Computed values

Formula	Symmetry	Case	Method	Remark	Calculated band gap E_g [eV]	expt.
Sn2Hg4Se3Te3	Cm	-	PBEsol	-	0.00	-
CdHg2ZnS4	Cm	+4.5% [010]/[100] shear strain	PBEsol0	-	1.81	-
ScGaNb2O8	C222	-	HSE06	-	3.33	-
Hf2Ti3N5	C2/m	+2% (001) biaxial strain	LDA	-	0.00	-
MgCdZnO3	Cm	-3% (001) biaxial strain	LDA	-	0.57	-
Mg2CdZn3O6	P3m1	-	HSE06@PBE	-	1.85	-
Hf2GeSiO8	I-4	-	PBE	-	4.16	-
VNb2TaO8	P2/m	uniaxial strain ∥ [100]: +1%	BLYP	-	0.00	-
B3NPAs	P3m1	-	LDA	doubtful: so small a gap may close between the k-points	0.09	-
MgZnO2	R3m	-	WC	-	1.66	Mg0.5Zn0.5O (alloy): band gap = 4.5 eV (film)
GaAl3As4	Pm	+1.5% [001]/[100] shear strain	LDA	-	0.88	unstrained Ga0.25Al0.75As (alloy, F-43m): band gap = 2.0 eV (300 K, indirect, Schottky barrier photoresponse)
Y2Sb4Te9	-	atomically thin sheet, in the Bi2Sb4Te9 lattice	HSEsol	-	1.41	-